tetragonal Al2AuBaGe in I4mm, tetragonal by HSE06 → DOS within ~0.4 eV of E_F 0.260 states/eV per atom
tetragonal Pd5Ti3 in P4/mmm, tetragonal by HSE06 → DOS within ~0.4 eV of E_F 0.476 states/eV per atom
monoclinic AgSi2Bi3 in Cc, monoclinic by PBEsol → DOS within ~0.4 eV of E_F 0.210 states/eV per atom
hexagonal Sn3Ni10 in P6_3/m, hexagonal, Sb replacing Sn (Sb_Sn), 1 of 6 replaced by HSE06 → DOS within ~0.4 eV of E_F 0.600 states/eV per atom